Simulation summary

r²SCAN on HSE06 geometries gives C at the O position in monoclinic zirconium oxide (P21/c, monoclinic) (charge +2, spin 1, on the O site with 3 Zr at a mean 2.09 Å, about C1 symmetry, nucleus: Zr with 6 O at 2.03 to 2.19 Å and 1 C at 2.40 Å, 2.4 Å from the atom with the most spin) (remark: this charge is never the stable one; the ground state is unsure) a ⁹¹Zr quadrupole coupling constant CQ of 38.6 MHz and an atomic spin population (Voronoi partitioning) of 0.084 electrons.

hybrid DFT (HSE06) gives Al at the Hf position in HfZrO4 (hafnium zirconate) (Pc, monoclinic) (polar orthorhombic phase, Hf and Zr in alternate (001) planes, charge 0, spin 1/2, about C1 symmetry, nucleus: Zr with 7 O at 2.01 to 2.40 Å, 2.4 Å from the atom with the most spin) (remark: a lower, rearranged state exists) a ⁹¹Zr quadrupole coupling constant CQ of -51.1 MHz, a quadrupolar asymmetry parameter ηQ of 0.37, an atomic spin population (Voronoi partitioning) of -0.007 electrons, a s-projected spin magnetization within the atom's PAW sphere of -0.001 electrons and an integrated d spin density inside the atomic PAW sphere of -0.005 electrons.